{"compound": "c-BN", "system": "Si_B-V_N associate, charge 0, spin 1, about C3v symmetry, nucleus: B with 3 N at 1.54 to 1.56 Å and 1 Si at 2.18 Å, 2.18 Å from the atom with the most spin, mean of 3 alike", "method": "r2SCAN on HSE06 geometries", "remark": "in a test radical the isotropic part was over 25% off the all-electron value", "¹¹B Fermi contact term A_iso [MHz]": 94.4, "dipolar hyperfine coupling T of ¹¹B (A∥ = a_iso + 2T) [MHz]": 13.8}